Simulation summary

C14 ScFe$_2$, no spin / WC / mean density of states in a window of roughly ±0.4 eV centred on E$_F$: 1.501 states/eV per atom
orthorhombic ZrW$_3$Si$_8$ [Amm2] / PBEsol / mean density of states in a window of roughly ±0.4 eV centred on E$_F$: 0.434 states/eV per atom